## S4Sb2Sr (space group P21/c, no. 14)
r2SCAN+rVV10 shifted to the HSE06 gap results
calculated onset above band gap: 0.12 eV
onset of direct absorption at 10 per μm: 2.61 eV
direct absorption at 589 nm: 0.00 per μm
efficiency of an ideal solar cell 0.5 μm thick by direct absorption: 17.1 %

## Br8Cu2HfK (space group P-1, no. 2)
r2SCAN+rVV10 shifted to the HSE06 gap results
calculated onset above band gap: 0.02 eV
onset of direct absorption at 10 per μm: 1.00 eV
direct absorption at 589 nm: 2.2 per μm
efficiency of an ideal solar cell 0.5 μm thick by direct absorption: 27.3 %